crystal & symmetry & theory & volume [Å³ per atom] \\
\hline
HgZnS2 & R3m, no. 160 & PET-OMAD-S (machine-learned potential) & 22.1 \\